First-principles data

| compound | symmetry | method | result | measured |
|---|---|---|---|---|
| Hg1 Mg3 Te4 | P$\bar{4}$3m | r2SCAN+rVV10 | ρ$_{calc}$ 4.83 g/cc; energy above the convex hull of competing phases 10 meV/atom; cohesive energy 2.83 eV per atom | - |
| Ga3 La1 Pd2 | P6/mmm | DFT (PBEsol) | ρ$_{calc}$ 8.66 g/cc; energy above the convex hull of competing phases 16 meV/atom; DOS at the Fermi level 0.40 per eV per atom | - |
| Mo1 Ta3 | Immm | DFT (r2SCAN) | ρ$_{calc}$ 15.28 g/cc; energy above the convex hull of competing phases 7 meV/atom; cohesive energy 7.49 eV per atom; DOS at the Fermi level 0.88 per eV per atom | - |
| telluronevskite (Bi3TeSe2) | P-3m1 | hybrid DFT (HSE06) | ρ$_{calc}$ 7.64 g/cc; energy above the convex hull of competing phases 12 meV/atom | - |
| stoiberite (Cu$_5$V$_2$O$_{10}$) | - | r2SCAN+U | ρ$_{calc}$ 4.88 g/cc; energy above the convex hull of competing phases 9 meV/atom | density 5 g/cm³ (stoiberite, synthetic, specific gravity) |
| In1 Nb1 Pd6 | P4/mmm | DFT (r2SCAN) | ρ$_{calc}$ 11.25 g/cc; energy above the convex hull of competing phases -10 meV/atom; cohesive energy 4.67 eV per atom; DOS at the Fermi level 0.16 per eV per atom | - |
| CuAu-ordered InAlAs2 | P-4m2 | DFT (r2SCAN) | ρ$_{calc}$ 4.75 g/cc; energy above the convex hull of competing phases 14 meV/atom; cohesive energy 3.43 eV per atom | - |
| As1 Cu1 In2 Te2 | I$\bar{4}$m2 | DFT (r2SCAN) | ρ$_{calc}$ 5.80 g/cc; energy above the convex hull of competing phases 2 meV/atom; cohesive energy 3.06 eV per atom | - |
| Ca2 Rh3 Si5 | C2/c | DFT (r2SCAN) | ρ$_{calc}$ 5.35 g/cc; energy above the convex hull of competing phases 7 meV/atom; cohesive energy 5.23 eV per atom; DOS at the Fermi level 0.28 per eV per atom | - |
| Lu1 P2 Ru2 | I4/mmm | DFT (r2SCAN) | ρ$_{calc}$ 9.62 g/cc; energy above the convex hull of competing phases -11 meV/atom; cohesive energy 5.81 eV per atom; DOS at the Fermi level 0.35 per eV per atom | - |
| Cd5 O1 S4 | Cmc2$_1$ | r2SCAN+rVV10 | ρ$_{calc}$ 5.15 g/cc; energy above the convex hull of competing phases 38 meV/atom; cohesive energy 3.02 eV per atom | - |
| Cs4 Re6 S13 | C2/c | r2SCAN+rVV10 | ρ$_{calc}$ 6.00 g/cc; energy above the convex hull of competing phases -8 meV/atom; cohesive energy 4.89 eV per atom | - |
| ScAlO3 perovskite | Pnma | DFT (r2SCAN) | ρ$_{calc}$ 4.30 g/cc; energy above the convex hull of competing phases 14 meV/atom; cohesive energy 6.79 eV per atom | density 4.28 g/cm³ (perovskite) |
| CsAsF$_4$ (cesium tetrafluoroarsenite) | P2$_1$ | DFT (r2SCAN) | ρ$_{calc}$ 3.76 g/cc; energy above the convex hull of competing phases -16 meV/atom; cohesive energy 3.76 eV per atom | - |
| NiV2O6 | P-1 | DFT (r2SCAN) | ρ$_{calc}$ 4.42 g/cc; energy above the convex hull of competing phases -5 meV/atom; cohesive energy 5.69 eV per atom | - |
| Li1 P3 Si2 | Cc | r2SCAN+rVV10 | ρ$_{calc}$ 2.31 g/cc; energy above the convex hull of competing phases 2 meV/atom; cohesive energy 4.01 eV per atom | - |
| AgCdAlTe3 | Cm | r2SCAN+rVV10 | ρ$_{calc}$ 5.49 g/cc; energy above the convex hull of competing phases 19 meV/atom; cohesive energy 3.03 eV per atom | - |
| Al1 Bi1 Cd1 Te1 | R3m | DFT (r2SCAN) | ρ$_{calc}$ 5.89 g/cc; energy above the convex hull of competing phases 2 meV/atom; cohesive energy 2.59 eV per atom | - |
| Dy1 N2 Ta1 | Pnma | DFT (r2SCAN) | ρ$_{calc}$ 12.35 g/cc; energy above the convex hull of competing phases 10 meV/atom; DOS at the Fermi level 0.11 per eV per atom | - |
| Hg1 N1 Sr2 | Cmcm | DFT (r2SCAN) | ρ$_{calc}$ 6.41 g/cc; energy above the convex hull of competing phases -20 meV/atom; cohesive energy 2.86 eV per atom; DOS at the Fermi level 0.40 per eV per atom | - |
| Bi1 Cl1 O2 Sr1 | Cmcm | r2SCAN+rVV10 | ρ$_{calc}$ 6.17 g/cc; energy above the convex hull of competing phases -55 meV/atom; cohesive energy 4.57 eV per atom | - |
| Al3 N4 Y1 | Cm | DFT (r2SCAN) | ρ$_{calc}$ 3.84 g/cc; energy above the convex hull of competing phases 276 meV/atom; cohesive energy 5.69 eV per atom | - |
| N1 Sb1 Zr3 | Cmcm | DFT (r2SCAN) | ρ$_{calc}$ 7.46 g/cc; energy above the convex hull of competing phases 5 meV/atom; cohesive energy 6.10 eV per atom; DOS at the Fermi level 0.40 per eV per atom | - |
| O9 Y1 Zr4 | P1 | DFT (r2SCAN) | ρ$_{calc}$ 5.77 g/cc; energy above the convex hull of competing phases 83 meV/atom; cohesive energy 7.39 eV per atom | - |